r2SCAN run on rhombohedral Al5 As3 N2 [R3m, rhombohedral], lattice parameters set to Al5N2P3 values finished: minimum optical phonon frequency ω_min at the Γ point (imaginary modes negative) = 47.11 cm^-1
PBEsol run on cubic F3 Si1 [Fm-3m, cubic] finished: minimum optical phonon frequency ω_min at the Γ point (imaginary modes negative) = -49.75 cm^-1, mean high-frequency relative permittivity = 2.421, orientationally averaged refractive index in the long-wavelength limit = 1.556, signed birefringence (nε − nω) = 0.000
PBEsol run on RuNiGaAl [Pmmm] finished: minimum optical phonon frequency ω_min at the Γ point (imaginary modes negative) = 134.6 cm^-1, electron-phonon coupling strength λ = 0.152, electron MFP at 300 K = 26.14 nm
r2SCAN run on tetragonal F4 Fr2 Zn1 [I4/mmm, tetragonal] finished: minimum optical phonon frequency ω_min at the Γ point (imaginary modes negative) = 49.16 cm^-1, mean high-frequency relative permittivity = 2.582, orientationally averaged refractive index in the long-wavelength limit = 1.607, signed birefringence (nε − nω) = -0.007